DFT results

HSE06 run on HfZr2TiS4O4 [C2] (remark: doubtful: the cell and its end members may not have kept one structure) finished: energy relative to the composition-weighted average of HfZr2TiO8 and HfZr2TiS8 in their C222 forms = 205.8 meV/atom
SCAN run on HfZr2TiS6O2 [C2] (remark: doubtful: it includes the strain energy of another functional's geometry) finished: energy relative to the composition-weighted average of HfZr2TiO8 and HfZr2TiS8 in their C222 forms = 214.6 meV/atom